Calculated properties

compound  space group  method  computed minimum direct energy gap [eV]
Ca₂Cu₄SeS₃  Cm  HISS  2.771
Pb₂GaNbO₆  P4/mmm  PBE0  2.878